First-principles data

With r2SCAN, we obtain for Ba2TiSnO6 (space group P4/mmm) (at 2.5 gigapascals) a calculated band gap of 2.28 eV.
With TPSS, we obtain for GeSiCSn (space group Pmm2) (at 10 gigapascals) a calculated band gap of 0.00 eV.
With HSE06, we obtain for a nanosheet of tungsten disulfide (WS2) a calculated band gap of 2.30 eV.
Calculations on hafnium silicate (HfSiO4) (space group F-43m) with GW (G₀W₀@PBE) yield a calculated band gap of 7.08 eV. In the lab, HfSiO4 (amorphous) shows a band gap of 6.0 eV.